Relaxed structures from a DFT study of an adlayer of CH3C on Al/Cu-terminated θ-CuAl2(101)

They can include metastable forms and reference structures, such as a clean host or a free molecule. Learned potentials proposed many of the starting structures, and made any amorphous part.

A slab (Al48C2Cu24H3), relaxed in rev-vdW-DF2 with the first 30 atoms held:
77
Lattice="12.0884 0 0 -3.0221 11.6434 0 0 0 22.5" pbc="T T F"
Al 3.979 2.763 6
Al 10.023 2.763 6
Al 0.957 6.644 6
Al 7.001 6.644 6
Al -2.065 10.525 6
Al 3.979 10.525 6
Cu 0 1.254 6.348
Cu 6.044 1.254 6.348
Cu 3.022 5.135 6.348
Cu 9.066 5.135 6.348
Cu 0 9.016 6.348
Cu 6.044 9.016 6.348
Al 0.957 3.626 6.696
Al 7.001 3.626 6.696
Al 3.979 7.507 6.696
Al 10.023 7.507 6.696
Al 0.957 11.388 6.696
Al 7.001 11.388 6.696
Al 2.065 1.235 7.896
Al 8.11 1.235 7.896
Al -0.957 5.116 7.896
Al 5.088 5.116 7.896
Al 2.065 8.997 7.896
Al 8.11 8.997 7.896
Cu 3.022 3.607 8.244
Cu 9.066 3.607 8.244
Cu 0 7.488 8.244
Cu 6.044 7.488 8.244
Cu 3.022 11.369 8.244
Cu 9.066 11.369 8.244
Al 5.073 2.091 8.578
Al 11.115 2.086 8.572
Al 2.046 5.966 8.595
Al 8.11 5.973 8.612
Al 5.082 9.843 8.591
Al -0.971 9.859 8.56
Al 0.971 3.559 9.743
Al 7.008 3.571 9.741
Al 7.01 11.348 9.736
Al 4.001 7.435 9.757
Al 10.049 7.465 9.789
Al 0.967 11.339 9.75
Cu 3.018 2.048 10.134
Cu 9.051 2.042 10.138
Cu 3.018 9.808 10.149
Cu 9.056 9.81 10.142
Cu -0.012 5.931 10.179
Cu 6.077 5.941 10.188
Al 0.966 0.518 10.485
Al 7.002 0.516 10.504
Al 3.983 4.383 10.507
Al 10.017 4.363 10.454
Al 0.98 8.248 10.52
Al 7.011 8.288 10.47
Al -0.954 9.83 11.551
Al 5.072 9.78 11.649
Al 5.031 1.99 11.67
Al 11.089 1.986 11.652
Al 2.026 5.881 11.675
Al 8.02 5.73 11.828
Cu 3.055 0.44 12.027
Cu 9.07 0.451 12.027
Cu 0.072 4.25 12.006
Cu 6.007 4.273 12.041
Cu 3.065 8.198 12.025
Cu 9.097 8.315 12.064
Al 7.723 2.556 12.333
Al 1.69 10.307 12.345
Al 7.75 10.386 12.32
Al 1.701 2.503 12.355
Al -1.341 6.217 12.368
Al 4.691 6.398 12.351
C 9.052 6.728 13.211
C 8.682 6.795 14.677
H 7.653 7.168 14.818
H 8.734 5.801 15.155
H 9.347 7.466 15.244

A slab (Al48C2Cu24H3), relaxed in rev-vdW-DF2 with the first 30 atoms held:
77
Lattice="12.0884 0 0 -3.0221 11.6434 0 0 0 22.5" pbc="T T F"
Al 3.979 2.763 6
Al 10.023 2.763 6
Al 0.957 6.644 6
Al 7.001 6.644 6
Al -2.065 10.525 6
Al 3.979 10.525 6
Cu 0 1.254 6.348
Cu 6.044 1.254 6.348
Cu 3.022 5.135 6.348
Cu 9.066 5.135 6.348
Cu 0 9.016 6.348
Cu 6.044 9.016 6.348
Al 0.957 3.626 6.696
Al 7.001 3.626 6.696
Al 3.979 7.507 6.696
Al 10.023 7.507 6.696
Al 0.957 11.388 6.696
Al 7.001 11.388 6.696
Al 2.065 1.235 7.896
Al 8.11 1.235 7.896
Al -0.957 5.116 7.896
Al 5.088 5.116 7.896
Al 2.065 8.997 7.896
Al 8.11 8.997 7.896
Cu 3.022 3.607 8.244
Cu 9.066 3.607 8.244
Cu 0 7.488 8.244
Cu 6.044 7.488 8.244
Cu 3.022 11.369 8.244
Cu 9.066 11.369 8.244
Al 5.053 2.065 8.575
Al 11.127 2.088 8.588
Al 2.03 5.965 8.591
Al 8.101 5.954 8.619
Al 5.06 9.845 8.574
Al -0.967 9.854 8.579
Al 6.967 3.55 9.671
Al 3.979 7.449 9.748
Al 10.006 7.458 9.738
Al 7.009 11.314 9.724
Al 0.977 3.565 9.754
Al 0.965 11.323 9.761
Cu 9.08 2.013 10.084
Cu -0.085 5.886 10.144
Cu 6.033 5.94 10.136
Cu 3.005 9.808 10.14
Cu 9.074 9.826 10.143
Cu 3.037 2.06 10.168
Al 6.991 8.35 10.446
Al 1 0.508 10.495
Al 7.026 0.485 10.484
Al 4.025 4.373 10.53
Al 0.974 8.263 10.48
Al 9.801 4.318 10.937
Al 11.115 1.952 11.64
Al 2.039 5.885 11.634
Al 5.037 9.759 11.649
Al 5.102 2.018 11.667
Al -0.968 9.787 11.661
Al 7.843 6.222 11.885
Cu 3.08 0.44 12.039
Cu 9.091 0.417 12.011
Cu 0.015 4.327 12.018
Cu 6.141 4.33 12.042
Cu 3.043 8.198 12.021
Cu 9.121 8.264 12.044
Al 7.828 2.531 12.209
Al 1.671 2.535 12.348
Al 4.71 6.446 12.338
Al -0.989 6.826 12.299
Al 7.728 10.319 12.333
Al 1.717 10.312 12.355
C 8.417 4.449 12.54
C 8.93 4.503 14.003
H 9.629 3.677 14.232
H 9.467 5.44 14.239
H 8.091 4.431 14.715

A slab (Al48C2Cu24H3), relaxed in rev-vdW-DF2 with the first 30 atoms held:
77
Lattice="12.0884 0 0 -3.0221 11.6434 0 0 0 22.5" pbc="T T F"
Al 3.979 2.763 6
Al 10.023 2.763 6
Al 0.957 6.644 6
Al 7.001 6.644 6
Al -2.065 10.525 6
Al 3.979 10.525 6
Cu 0 1.254 6.348
Cu 6.044 1.254 6.348
Cu 3.022 5.135 6.348
Cu 9.066 5.135 6.348
Cu 0 9.016 6.348
Cu 6.044 9.016 6.348
Al 0.957 3.626 6.696
Al 7.001 3.626 6.696
Al 3.979 7.507 6.696
Al 10.023 7.507 6.696
Al 0.957 11.388 6.696
Al 7.001 11.388 6.696
Al 2.065 1.235 7.896
Al 8.11 1.235 7.896
Al -0.957 5.116 7.896
Al 5.088 5.116 7.896
Al 2.065 8.997 7.896
Al 8.11 8.997 7.896
Cu 3.022 3.607 8.244
Cu 9.066 3.607 8.244
Cu 0 7.488 8.244
Cu 6.044 7.488 8.244
Cu 3.022 11.369 8.244
Cu 9.066 11.369 8.244
Al 5.055 2.092 8.593
Al 11.12 2.08 8.582
Al 2.058 5.961 8.603
Al 8.089 5.961 8.62
Al -0.963 9.849 8.595
Al 5.072 9.845 8.584
Al 0.97 11.34 9.748
Al 7.011 11.32 9.749
Al 0.947 3.57 9.796
Al 7.005 3.563 9.764
Al 10.046 7.436 9.774
Al 3.998 7.461 9.753
Cu 9.051 2.049 10.139
Cu 0.013 5.912 10.133
Cu 3.012 9.811 10.143
Cu 9.062 9.792 10.134
Cu 2.996 2.069 10.17
Cu 6.004 5.92 10.165
Al 0.985 0.46 10.469
Al 7.016 0.498 10.499
Al 10.055 4.401 10.519
Al 0.992 8.233 10.498
Al 7.034 8.246 10.506
Al 3.809 4.459 10.603
Al 5.047 2.003 11.617
Al 11.095 1.953 11.587
Al 5.091 9.777 11.628
Al 8.11 5.897 11.691
Al -1 9.752 11.672
Cu 3.054 0.401 12.022
Cu 9.093 0.434 12.026
Cu 6.045 4.318 12.029
Cu 9.104 8.187 12.037
Cu 3.11 8.26 12.04
Cu -0.029 4.243 12.122
Al 1.853 6.069 12.071
Al 7.694 2.516 12.345
Al 1.689 10.295 12.341
Al 7.742 10.296 12.339
Al 1.59 2.388 12.363
Al 4.668 6.421 12.355
Al -0.974 6.814 12.375
C 0.368 5.788 13.361
C 0.48 5.561 14.853
H 1.259 4.818 15.098
H -0.46 5.194 15.299
H 0.746 6.494 15.381

A slab (Al48C2Cu24H3), relaxed in rev-vdW-DF2 with the first 30 atoms held:
77
Lattice="12.0884 0 0 -3.0221 11.6434 0 0 0 22.5" pbc="T T F"
Al 3.979 2.763 6
Al 10.023 2.763 6
Al 0.957 6.644 6
Al 7.001 6.644 6
Al -2.065 10.525 6
Al 3.979 10.525 6
Cu 0 1.254 6.348
Cu 6.044 1.254 6.348
Cu 3.022 5.135 6.348
Cu 9.066 5.135 6.348
Cu 0 9.016 6.348
Cu 6.044 9.016 6.348
Al 0.957 3.626 6.696
Al 7.001 3.626 6.696
Al 3.979 7.507 6.696
Al 10.023 7.507 6.696
Al 0.957 11.388 6.696
Al 7.001 11.388 6.696
Al 2.065 1.235 7.896
Al 8.11 1.235 7.896
Al -0.957 5.116 7.896
Al 5.088 5.116 7.896
Al 2.065 8.997 7.896
Al 8.11 8.997 7.896
Cu 3.022 3.607 8.244
Cu 9.066 3.607 8.244
Cu 0 7.488 8.244
Cu 6.044 7.488 8.244
Cu 3.022 11.369 8.244
Cu 9.066 11.369 8.244
Al 5.065 2.078 8.596
Al 11.113 2.074 8.589
Al 2.056 5.968 8.585
Al 8.092 5.954 8.604
Al 5.068 9.848 8.579
Al -0.979 9.852 8.59
Al 10.036 7.444 9.742
Al 3.995 7.463 9.743
Al 7.01 11.311 9.742
Al 0.964 3.563 9.751
Al 6.998 3.568 9.768
Al 0.957 11.334 9.759
Cu 2.981 2.035 10.143
Cu 9.061 2.04 10.123
Cu 0.002 5.921 10.127
Cu 3 9.819 10.144
Cu 9.037 9.772 10.149
Cu 6.05 5.905 10.17
Al 0.951 0.467 10.511
Al 7.011 0.515 10.547
Al 3.964 4.368 10.517
Al 10.051 4.392 10.462
Al 0.947 8.27 10.501
Al 6.999 8.195 10.553
Al 5.041 9.755 11.625
Al 5.026 1.966 11.651
Al 11.087 1.98 11.667
Al 2.003 5.901 11.658
Al -1.02 9.741 11.668
Al 8.024 5.843 11.875
Cu 3.01 0.412 12.038
Cu 9.105 0.405 12.014
Cu 0.005 4.306 12.024
Cu 9.081 8.14 12.039
Cu 3.01 8.208 12.021
Cu 5.934 4.275 12.095
Al 1.648 2.51 12.342
Al 8.051 2.672 12.292
Al 4.662 6.443 12.311
Al -1.252 6.473 12.333
Al 7.704 10.248 12.331
Al 1.652 10.292 12.345
C 7.668 4.366 13.176
C 7.691 4.581 14.675
H 7.228 5.537 14.974
H 8.73 4.588 15.054
H 7.164 3.78 15.222

A slab (Al48C2Cu24H3), relaxed in rev-vdW-DF2 with the first 30 atoms held:
77
Lattice="12.0884 0 0 -3.0221 11.6434 0 0 0 22.5" pbc="T T F"
Al 3.979 2.763 6
Al 10.023 2.763 6
Al 0.957 6.644 6
Al 7.001 6.644 6
Al -2.065 10.525 6
Al 3.979 10.525 6
Cu 0 1.254 6.348
Cu 6.044 1.254 6.348
Cu 3.022 5.135 6.348
Cu 9.066 5.135 6.348
Cu 0 9.016 6.348
Cu 6.044 9.016 6.348
Al 0.957 3.626 6.696
Al 7.001 3.626 6.696
Al 3.979 7.507 6.696
Al 10.023 7.507 6.696
Al 0.957 11.388 6.696
Al 7.001 11.388 6.696
Al 2.065 1.235 7.896
Al 8.11 1.235 7.896
Al -0.957 5.116 7.896
Al 5.088 5.116 7.896
Al 2.065 8.997 7.896
Al 8.11 8.997 7.896
Cu 3.022 3.607 8.244
Cu 9.066 3.607 8.244
Cu 0 7.488 8.244
Cu 6.044 7.488 8.244
Cu 3.022 11.369 8.244
Cu 9.066 11.369 8.244
Al 5.073 2.091 8.578
Al 11.115 2.087 8.572
Al 2.046 5.966 8.595
Al 8.11 5.973 8.613
Al 5.082 9.843 8.591
Al -0.971 9.859 8.56
Al 0.971 3.56 9.743
Al 7.008 3.571 9.741
Al 7.009 11.349 9.736
Al 4.001 7.435 9.758
Al 10.05 7.466 9.788
Al 0.966 11.339 9.75
Cu 3.017 2.049 10.134
Cu 9.051 2.042 10.139
Cu 3.017 9.808 10.149
Cu 9.055 9.809 10.143
Cu -0.012 5.931 10.178
Cu 6.077 5.941 10.187
Al 0.966 0.518 10.485
Al 7.001 0.517 10.504
Al 3.984 4.384 10.508
Al 10.018 4.363 10.454
Al 0.979 8.248 10.521
Al 7.011 8.289 10.47
Al -0.954 9.831 11.551
Al 5.071 9.781 11.649
Al 5.031 1.992 11.67
Al 11.089 1.985 11.653
Al 2.027 5.881 11.676
Al 8.02 5.733 11.826
Cu 3.056 0.44 12.027
Cu 9.069 0.451 12.027
Cu 0.072 4.25 12.006
Cu 6.008 4.274 12.041
Cu 3.065 8.198 12.025
Cu 9.095 8.314 12.067
Al 7.722 2.556 12.334
Al 1.689 10.307 12.346
Al 7.751 10.388 12.32
Al 1.702 2.505 12.354
Al -1.339 6.219 12.366
Al 4.694 6.401 12.354
C 9.052 6.728 13.21
C 8.689 6.787 14.678
H 7.653 7.138 14.829
H 8.768 5.795 15.156
H 9.344 7.474 15.238

A slab (Al48C8Cu24H12), relaxed in rev-vdW-DF2 with the first 30 atoms held:
92
Lattice="12.0884 0 0 -3.0221 11.6434 0 0 0 22.5" pbc="T T F"
Al 3.979 2.763 6
Al 10.023 2.763 6
Al 0.957 6.644 6
Al 7.001 6.644 6
Al -2.065 10.525 6
Al 3.979 10.525 6
Cu 0 1.254 6.348
Cu 6.044 1.254 6.348
Cu 3.022 5.135 6.348
Cu 9.066 5.135 6.348
Cu 0 9.016 6.348
Cu 6.044 9.016 6.348
Al 0.957 3.626 6.696
Al 7.001 3.626 6.696
Al 3.979 7.507 6.696
Al 10.023 7.507 6.696
Al 0.957 11.388 6.696
Al 7.001 11.388 6.696
Al 2.065 1.235 7.896
Al 8.11 1.235 7.896
Al -0.957 5.116 7.896
Al 5.088 5.116 7.896
Al 2.065 8.997 7.896
Al 8.11 8.997 7.896
Cu 3.022 3.607 8.244
Cu 9.066 3.607 8.244
Cu 0 7.488 8.244
Cu 6.044 7.488 8.244
Cu 3.022 11.369 8.244
Cu 9.066 11.369 8.244
Al 5.095 2.1 8.575
Al 11.112 2.083 8.576
Al 2.054 5.966 8.605
Al 8.075 5.959 8.594
Al -0.969 9.843 8.6
Al 5.04 9.83 8.614
Al 0.959 3.562 9.724
Al 7.054 11.317 9.682
Al 0.982 11.379 9.728
Al 7.053 3.558 9.758
Al 10.024 7.43 9.768
Al 3.949 7.455 9.87
Cu 9.056 1.952 10.146
Cu 3.001 2.07 10.12
Cu 9.079 9.759 10.122
Cu -0.006 5.93 10.169
Cu 2.961 9.766 10.176
Cu 6.05 6.086 10.276
Al 4.085 4.348 10.381
Al 0.973 0.462 10.478
Al 6.987 0.454 10.451
Al 10.036 4.281 10.48
Al 0.775 8.366 10.554
Al 6.867 8.553 10.836
Al 8.144 5.917 11.548
Al 5.068 2.014 11.637
Al 11.055 1.904 11.707
Al 1.973 5.667 11.656
Cu 9.147 0.273 12.04
Cu 3.043 0.566 12.003
Cu -0.039 4.189 11.995
Cu 6.241 4.226 11.994
Al -1.065 9.974 12.005
Cu 9.256 8.108 12.116
Cu 2.805 8.151 12.173
Al 4.429 10.098 12.234
Al 1.639 2.519 12.336
Al 1.65 10.52 12.333
Al 7.751 2.34 12.375
Al 4.663 6.017 12.413
Al -1.371 6.196 12.369
Al 8.202 10.542 12.373
C 6.344 9.687 12.5
C 2.942 6.464 13.198
C -2.445 9.672 13.366
C 2.993 9.742 13.49
C 6.317 9.004 13.902
H 5.445 8.333 14.034
H 7.221 8.392 14.066
C 2.488 6.348 14.631
H 6.267 9.739 14.723
H 1.461 6.729 14.774
C -2.221 9.489 14.85
H 2.485 5.293 14.957
C 2.941 9.664 14.994
H -1.443 8.733 15.061
H 3.144 6.896 15.326
H -1.882 10.433 15.315
H 3.778 9.09 15.426
H 2.007 9.216 15.374
H 8.96 9.175 15.395
H 3.002 10.678 15.429

A slab (Al48C8Cu24H12), relaxed in rev-vdW-DF2 with the first 30 atoms held:
92
Lattice="12.0884 0 0 -3.0221 11.6434 0 0 0 22.5" pbc="T T F"
Al 3.979 2.763 6
Al 10.023 2.763 6
Al 0.957 6.644 6
Al 7.001 6.644 6
Al -2.065 10.525 6
Al 3.979 10.525 6
Cu 0 1.254 6.348
Cu 6.044 1.254 6.348
Cu 3.022 5.135 6.348
Cu 9.066 5.135 6.348
Cu 0 9.016 6.348
Cu 6.044 9.016 6.348
Al 0.957 3.626 6.696
Al 7.001 3.626 6.696
Al 3.979 7.507 6.696
Al 10.023 7.507 6.696
Al 0.957 11.388 6.696
Al 7.001 11.388 6.696
Al 2.065 1.235 7.896
Al 8.11 1.235 7.896
Al -0.957 5.116 7.896
Al 5.088 5.116 7.896
Al 2.065 8.997 7.896
Al 8.11 8.997 7.896
Cu 3.022 3.607 8.244
Cu 9.066 3.607 8.244
Cu 0 7.488 8.244
Cu 6.044 7.488 8.244
Cu 3.022 11.369 8.244
Cu 9.066 11.369 8.244
Al 5.076 2.084 8.561
Al 11.094 2.07 8.586
Al 2.024 5.94 8.594
Al 8.098 5.953 8.578
Al -0.988 9.846 8.614
Al 5.075 9.874 8.62
Al 0.956 3.555 9.737
Al 7.014 3.555 9.699
Al 3.903 7.496 9.658
Al 0.981 11.369 9.733
Al 10.021 7.427 9.775
Al 7.061 11.324 9.853
Cu 9.035 2.024 10.127
Cu 3.005 2.07 10.119
Cu 6.039 5.944 10.134
Cu -0.007 5.958 10.174
Cu 2.978 9.787 10.191
Cu 9.036 9.762 10.164
Al 0.94 0.523 10.448
Al 10.091 4.309 10.443
Al 4.06 4.391 10.447
Al 7.07 0.401 10.526
Al 0.727 8.424 10.544
Al 7.031 8.219 10.681
Al 5.079 2.009 11.589
Al 2.01 5.8 11.612
Al 8.15 5.764 11.563
Al 11.071 1.976 11.671
Cu 3.025 0.561 11.996
Cu 0.03 4.251 11.998
Cu 6.116 4.307 11.961
Cu 9.109 0.468 12.063
Al 4.982 6.937 12.127
Cu 9.284 8.078 12.104
Cu 2.671 8.239 12.169
Al -1.357 10.197 12.218
Al 7.724 2.509 12.333
Al 1.63 2.51 12.354
Al -1.346 6.204 12.409
Al 4.632 10.041 12.412
Al 1.669 10.58 12.384
C 6.091 8.648 12.488
Al 7.621 10.184 12.468
C 3.26 6.507 12.995
C 9.287 9.651 13.412
C 3.021 9.768 13.518
C 6.407 8.104 13.931
H 7.307 7.463 13.955
C 3.019 6.137 14.442
H 5.577 7.513 14.375
H 3.398 5.12 14.651
H 1.95 6.146 14.718
H 6.58 8.917 14.663
C 9.48 9.435 14.904
C 2.946 9.588 15.016
H 3.54 6.815 15.14
H -1.59 9.082 15.143
H 8.781 8.705 15.346
H 3.788 9 15.423
H 2.015 9.098 15.35
H 9.34 10.383 15.455
H 2.985 10.57 15.521

A slab (Al48C8Cu24H12), relaxed in rev-vdW-DF2 with the first 30 atoms held:
92
Lattice="12.0884 0 0 -3.0221 11.6434 0 0 0 22.5" pbc="T T F"
Al 3.979 2.763 6
Al 10.023 2.763 6
Al 0.957 6.644 6
Al 7.001 6.644 6
Al -2.065 10.525 6
Al 3.979 10.525 6
Cu 0 1.254 6.348
Cu 6.044 1.254 6.348
Cu 3.022 5.135 6.348
Cu 9.066 5.135 6.348
Cu 0 9.016 6.348
Cu 6.044 9.016 6.348
Al 0.957 3.626 6.696
Al 7.001 3.626 6.696
Al 3.979 7.507 6.696
Al 10.023 7.507 6.696
Al 0.957 11.388 6.696
Al 7.001 11.388 6.696
Al 2.065 1.235 7.896
Al 8.11 1.235 7.896
Al -0.957 5.116 7.896
Al 5.088 5.116 7.896
Al 2.065 8.997 7.896
Al 8.11 8.997 7.896
Cu 3.022 3.607 8.244
Cu 9.066 3.607 8.244
Cu 0 7.488 8.244
Cu 6.044 7.488 8.244
Cu 3.022 11.369 8.244
Cu 9.066 11.369 8.244
Al 5.067 2.087 8.568
Al 11.099 2.063 8.619
Al 2.034 5.953 8.603
Al 8.096 5.964 8.58
Al -0.989 9.832 8.598
Al 5.059 9.859 8.624
Al 7.011 3.572 9.708
Al 3.95 7.465 9.701
Al 0.971 3.551 9.754
Al 10.017 7.436 9.785
Al 6.991 11.302 9.802
Al 0.946 11.362 9.753
Cu 3.032 2.049 10.119
Cu 9.016 2.035 10.13
Cu 6.037 5.954 10.126
Cu 9.029 9.773 10.125
Cu 0 5.943 10.176
Cu 2.978 9.829 10.162
Al 1.002 0.528 10.464
Al 10.081 4.33 10.45
Al 4.064 4.372 10.454
Al 0.761 8.361 10.507
Al 6.838 0.636 10.583
Al 6.994 8.313 10.777
Al 8.16 5.842 11.575
Al 11.099 2.015 11.724
Al 1.979 5.758 11.689
Al -1.096 9.927 11.911
Al 4.848 10.007 11.862
Cu 9.108 0.493 12.04
Al 4.945 2.241 12.041
Cu 0.02 4.225 12.013
Cu 6.169 4.41 11.997
Cu 2.846 8.224 12.001
Cu 3.071 0.49 12.076
Cu 9.187 8.146 12.136
Al 4.944 6.711 12.289
Al 1.625 10.294 12.343
Al 8.279 10.894 12.339
Al 7.756 2.587 12.352
Al 2.082 2.959 12.367
Al -1.351 6.252 12.382
C 5.89 8.462 12.489
C 3.13 6.546 13.065
C -2.502 9.774 13.298
C 3.462 1.998 13.356
C 6.435 8.576 13.925
H 7.22 7.824 14.134
H 6.874 9.562 14.166
C 2.795 6.496 14.542
H 1.723 6.671 14.742
H 5.627 8.416 14.663
C 3.587 1.74 14.841
C -2.299 9.609 14.787
H 3.038 5.501 14.961
H -1.469 8.917 15.015
H 4.365 0.989 15.066
H 3.364 7.237 15.131
H 2.648 1.371 15.288
H 8.896 9.213 15.3
H -2.059 10.574 15.268
H 3.861 2.662 15.384

A slab (Al48C8Cu24H12), relaxed in rev-vdW-DF2 with the first 30 atoms held:
92
Lattice="12.0884 0 0 -3.0221 11.6434 0 0 0 22.5" pbc="T T F"
Al 3.979 2.763 6
Al 10.023 2.763 6
Al 0.957 6.644 6
Al 7.001 6.644 6
Al -2.065 10.525 6
Al 3.979 10.525 6
Cu 0 1.254 6.348
Cu 6.044 1.254 6.348
Cu 3.022 5.135 6.348
Cu 9.066 5.135 6.348
Cu 0 9.016 6.348
Cu 6.044 9.016 6.348
Al 0.957 3.626 6.696
Al 7.001 3.626 6.696
Al 3.979 7.507 6.696
Al 10.023 7.507 6.696
Al 0.957 11.388 6.696
Al 7.001 11.388 6.696
Al 2.065 1.235 7.896
Al 8.11 1.235 7.896
Al -0.957 5.116 7.896
Al 5.088 5.116 7.896
Al 2.065 8.997 7.896
Al 8.11 8.997 7.896
Cu 3.022 3.607 8.244
Cu 9.066 3.607 8.244
Cu 0 7.488 8.244
Cu 6.044 7.488 8.244
Cu 3.022 11.369 8.244
Cu 9.066 11.369 8.244
Al 5.06 2.072 8.57
Al 11.14 2.081 8.624
Al 2.015 5.946 8.57
Al 8.136 5.978 8.597
Al -1.01 9.826 8.597
Al 5.053 9.85 8.639
Al 7.019 3.556 9.733
Al 3.927 7.446 9.65
Al 0.997 3.577 9.819
Al 10.043 7.457 9.798
Al 0.931 11.327 9.768
Al 6.989 11.313 9.797
Cu 3.04 2.03 10.13
Cu 6.057 5.903 10.075
Cu 8.973 9.748 10.135
Cu 9.042 2.054 10.15
Cu 0.06 5.943 10.175
Cu 2.953 9.832 10.158
Al 4.084 4.307 10.447
Al 1.056 0.438 10.457
Al 10.136 4.368 10.467
Al 0.82 8.326 10.49
Al 6.783 0.682 10.562
Al 6.801 8.216 10.861
Al 11.196 2.019 11.645
Al 8.152 5.838 11.617
Al 4.884 10.144 11.792
Al -1.138 9.826 11.945
Cu 6.117 4.387 12.023
Cu 3.076 0.378 12.088
Cu 9.17 0.54 12.065
Al 4.887 2.204 12.093
Cu 0.091 4.263 12.105
Cu 9.027 8.146 12.097
Cu 3.192 8.279 12.078
Al 4.739 6.434 12.203
Al 1.656 6.396 12.326
Al -1.246 6.505 12.347
Al 7.703 2.559 12.368
Al 1.961 2.737 12.357
Al 1.582 10.127 12.379
Al 8.258 10.857 12.365
C 5.415 8.353 12.465
C 9.509 9.691 13.329
C 3.386 1.889 13.382
C 0.184 5.782 13.473
C 5.967 8.437 13.912
H 6.747 7.675 14.103
H 6.421 9.418 14.148
H 5.162 8.279 14.65
C -2.396 9.492 14.816
C 3.518 1.657 14.87
C 0.209 5.511 14.961
H -1.608 8.751 15.041
H 4.337 0.954 15.106
H 2.601 1.237 15.316
H -0.649 4.907 15.298
H 1.121 4.966 15.262
H 8.771 9.136 15.308
H -2.106 10.433 15.318
H 3.738 2.598 15.404
H 0.195 6.451 15.541

A slab (Al48C12Cu24H18), relaxed in rev-vdW-DF2 with the first 30 atoms held:
102
Lattice="12.0884 0 0 -3.0221 11.6434 0 0 0 22.5" pbc="T T F"
Al 3.979 2.763 6
Al 10.023 2.763 6
Al 0.957 6.644 6
Al 7.001 6.644 6
Al -2.065 10.525 6
Al 3.979 10.525 6
Cu 0 1.254 6.348
Cu 6.044 1.254 6.348
Cu 3.022 5.135 6.348
Cu 9.066 5.135 6.348
Cu 0 9.016 6.348
Cu 6.044 9.016 6.348
Al 0.957 3.626 6.696
Al 7.001 3.626 6.696
Al 3.979 7.507 6.696
Al 10.023 7.507 6.696
Al 0.957 11.388 6.696
Al 7.001 11.388 6.696
Al 2.065 1.235 7.896
Al 8.11 1.235 7.896
Al -0.957 5.116 7.896
Al 5.088 5.116 7.896
Al 2.065 8.997 7.896
Al 8.11 8.997 7.896
Cu 3.022 3.607 8.244
Cu 9.066 3.607 8.244
Cu 0 7.488 8.244
Cu 6.044 7.488 8.244
Cu 3.022 11.369 8.244
Cu 9.066 11.369 8.244
Al 5.037 2.085 8.592
Al 11.113 2.074 8.571
Al 1.999 5.904 8.582
Al 8.158 5.985 8.597
Al -0.986 9.87 8.628
Al 5.082 9.869 8.578
Al 3.901 7.491 9.545
Al 7.019 3.52 9.664
Al 0.95 3.577 9.809
Al 10.077 7.494 9.803
Al 0.974 11.357 9.763
Al 7.021 11.315 9.856
Cu 9.057 1.998 10.108
Cu 6.061 5.882 10.086
Cu 2.982 2.168 10.22
Cu -0.012 5.894 10.173
Cu 3.02 9.774 10.175
Cu 9.041 9.829 10.205
Al 0.832 0.624 10.387
Al 10.132 4.264 10.444
Al 1 8.198 10.402
Al 7.071 0.403 10.513
Al 7.083 8.183 10.607
Al 3.837 4.623 10.887
Al 5.131 2.074 11.574
Al 8.171 5.796 11.571
Cu 6.213 4.256 11.911
Al 4.972 6.985 11.944
Cu 3.088 0.519 11.991
Al 10.9 2.008 11.955
Cu 8.997 0.367 12.078
Cu -0.02 4.167 12.137
Cu 2.779 8.175 12.116
Cu 9.267 8.207 12.087
Al 1.447 6.165 12.279
Al 1.486 2.286 12.418
Al 8.142 2.86 12.367
Al -1.371 6.363 12.371
Al 4.628 9.942 12.384
Al -1.645 10.577 12.44
Al 1.817 10.635 12.387
C 6.106 8.558 12.451
Al 7.512 10.106 12.458
C 3.422 5.906 12.553
C 9.478 1.819 13.364
C 0.026 5.649 13.513
C 3.051 9.667 13.514
C 9.123 9.687 13.522
H 7.287 7.307 13.89
C 6.374 7.929 13.87
C 3.53 5.299 13.981
H 2.838 4.45 14.13
H 4.544 4.912 14.193
H 5.543 7.294 14.247
H 6.497 8.703 14.65
C 9.679 1.628 14.847
H 3.292 6.042 14.76
C -0.002 5.397 15.003
C 2.943 9.363 14.994
C 9.291 9.401 15.007
H 10.491 0.909 15.06
H 8.772 1.245 15.346
H 9.95 2.575 15.347
H 0.853 4.786 15.339
H -0.915 4.868 15.325
H 3.717 8.657 15.342
H 1.966 8.925 15.267
H -1.747 9.178 15.267
H 8.692 8.546 15.36
H 0.038 6.344 15.57
H 3.058 10.28 15.6
H 8.996 10.273 15.618
